DFT results

- thortveitite-type lutetium pyrosilicate, at 300 kelvin: DFT (r2SCAN) median free path (heat carriers) 68 nm, median speed (heat carriers) 3.0 km/s, median lifetime (heat carriers) 17 ps
- Ba2YFeO5 (P21/c), at 300 K: r2SCAN+U frequency below which heat is carried (50%) 38 cm-1, frequency below which heat is carried (90%) 171 cm-1